## Na2MoCl2F4 (C2/m)
r2SCAN results
remark: doubtful: the cell and its end members may not have kept one structure
excess enthalpy over a mechanical mixture of P-31m Na2MoF6 and P-31m Na2MoCl6: -39.98 meV per atom

## Na2PtI6 (R-3), free-standing 2D crystal, 2 layers
optB86b-vdW results
EA: 5.09 eV

## WAl5 (P6322), La incorporated on the W sublattice (La(W)), 1 in 8
OFR2 results
DOS within ~0.4 eV of E_F: 0.307 states/eV per atom

## Zr3Nb2N5(1 0 0) surface (C2/m), 13.8 Å film
BEEF-vdW results
DOS within ~0.2 eV of E_F: 0.447 states/eV per atom

## Cd5S2Se2Te(0 1 0) surface (Cm), 4.3 Å film
SCAN+rVV10 results
valence band maximum below the vacuum level: 6.00 eV

## La2Pd2In (P4/mbm), Pt incorporated on the Pd sublattice (Pt(Pd)), 1 in 12
PBEsol results
ΔE_sub: -0.55 eV

## Ti3Cu4Al2 (P-3m1)
r2SCAN results
volume per atom: 13.9 A^3/atom

## Ca2Au3Ga4Al (C222), In substituting for Ga (site 2 of 3), 1 in 12
PET-OMAD-S (machine-learned potential) results
ΔE_sub: 0.28 eV

## BiIn3S6(0 1 0) surface (P21/m), 3.9 Å film
HSE06 results
remark: doubtful: it includes the strain energy of another functional's geometry
surface energy σ: 0.22 J m-2

## BaAu3Ge (C2/m), Sb incorporated on the Ge sublattice (Sb(Ge)), 1 in 6
r2SCAN results
DOS within ~0.4 eV of E_F: 0.371 states/eV per atom

## Au3GaSn(0 1 0) surface (P21/m), 8.4 Å film
r2SCAN results
mean nearest-neighbour (NN) spacing: 2.620 Å
extent of the slab's atomic coordinates along the surface normal: 7.065 Å
minimum interatomic distance: 2.549 Å

## TaVO5 (P-1)
SCAN+rVV10 results
remark: doubtful: it includes the strain energy of another functional's geometry
formation energy: -2.82 eV per atom

## 6R-TaSe2 (R3m), Na incorporated on the Ta sublattice (Na(Ta)) (site 1 of 2), 1 in 8
r²SCAN+rVV10 results
remark: doubtful: the cells may differ in a second way, such as a distortion that only some of them made, so their differences needn't come from the stated change
DOS within ~0.4 eV of E_F: 0.468 states/eV per atom

## WSTe (Imm2)
HSE06+D3(BJ) results
average electron effective mass: 0.46 mₑ

## Fe4Co3Pd (I4/mmm)
r2SCAN results
remark: doubtful: it relaxed to a cell whose proportions differ from the given one's by over 8%
total magnetic moment per atom: 2.27 μB per atom

## RuI3 (P-31m)
r²SCAN+D3(BJ) results
a-axis lattice constant: 6.823 Å
lattice constant c: 6.512 Å
density: 6.095 g cm⁻³
mean nearest-neighbour (NN) spacing: 2.680 Å
average layer-to-layer distance: 6.512 Å
expt.: RuI3 (hexagonal, P63/mcm): density 6 g/cm³ (298 K)

## Zr4PtGa (I422), Y incorporated on the Zr sublattice (Y(Zr)), 1 in 16
r2SCAN results
ΔE_sub: 0.40 eV

## Y6TaNbO14 (C2/m), neutral interstitial Nb (Nb(i)), 44-atom cell
HSE06 results
calculated maximum gap around the Fermi energy: 2.409 eV
calculated HOMO-LUMO energy gap ΔE_HL: 1.928 eV
total magnetic moment per cell: 1 Bohr magnetons
largest local spin magnetic moment μ_spin: 0.500 Bohr magnetons

## Sc4O(1 1 0) surface (Cmce), 8.4 Å film
EV93 results
vacuum work function: 2.60 eV

## Y2Sc3In2N7 (R3m), Zr incorporated on the Sc sublattice (Zr(Sc)) (site 3 of 3), 1 in 9
r²SCAN+SOC results
remark: doubtful: it includes the strain energy of another functional's geometry
ΔE_sub: 0.23 eV

## Sr2CoTcO6(1 0 0) surface (I4/m), 10.9 Å film
HSE06 results
remark: not the ground state
calculated electronic band gap: 1.34 eV

## chalcopyrite-type CuPN2, Sc incorporated on the Cu sublattice (Sc(Cu)), 1 in 8
HSE06 results
remark: doubtful: the moment doesn't fit the electron count, so bands are partly filled on this k-mesh
calculated maximum gap around the Fermi energy: 2.547 eV
calculated HOMO-LUMO energy gap ΔE_HL: 0.000 eV
total magnetic moment per cell: 1.75 Bohr magnetons
largest local spin magnetic moment μ_spin: 0.793 Bohr magnetons

## HfZr2AuN (P4/mmm)
r2SCAN results
bulk modulus B: 175 GPa

## ScHfP2(10-10) surface (R-3m), 6.4 Å film
optB88-vdW results
remark: doubtful: it includes the strain energy of another functional's geometry
surface energy σ: 2.23 J m-2

## EuHg3 (P63/mmc), (0001) surface, 5.0 Å film
r²SCAN+SOC results
remark: not the ground state; doubtful
total magnetic moment per atom: 1.85 μB per atom

## Ti5Ir6Zn (C2/m)
r2SCAN results
DOS within ~0.4 eV of E_F: 0.613 states/eV per atom

## MgTi4Rh5(1 1 0) surface (P4/mmm), 8.8 Å film
HSE06 results
remark: doubtful: it includes the strain energy of another functional's geometry
surface energy σ: 1.59 J m-2

## In4GaP2As3(1 0 0) surface (C2), 14.0 Å film
HISS results
calculated electronic band gap: 1.63 eV

## HfTiSi4 (F222), (110) surface, 6.3 Å film
LDA results
vacuum work function: 4.25 eV

## Ti3ZnN (P63/mmc), As incorporated on the N sublattice (As(N)), 1 in 6
r2SCAN results
DOS within ~0.4 eV of E_F: 0.530 states/eV per atom

## Pb4SnSSe4(0 1 0) surface (C2/m), 8.5 Å film
optB88-vdW results
calculated electronic band gap: 0.96 eV

## Nb14ZnSn (P4/mmm), neutral Nb vacancy (site 3 of 5), 32-atom cell, from the pure elements
PBEsol results
defect formation energy: 1.82 eV